Compound  Case  Method  Remark  Zero-point correction to the activation energy of permeation (from triplet O2 gas) [eV]
an extra O atom in amorphous Ni55W45  mean over cells  r²SCAN  not checked against measurements; a cell of the glass isn't fully settled; the settled glass's own saddles weren't calculated, which makes the barrier unsure; a learned potential made the glass  0.02